Ge2LaZn2 (No. 139)
functional: DFT (r2SCAN)
imaginary part of the interband dielectric function at 0.5 eV: 25
imaginary part of the interband dielectric function at 0.75 eV: 34
imaginary part of the interband dielectric function at 1 eV: 23
imaginary part of the interband dielectric function at 1.25 eV: 18
imaginary part of the interband dielectric function at 1.5 eV: 22
imaginary part of the interband dielectric function at 2 eV: 27

SrLaAu3 (Cmcm)
functional: DFT (r2SCAN)
optical dielectric constant (real part, 633 nm): -5.0
Im(ε) at 633 nm: 11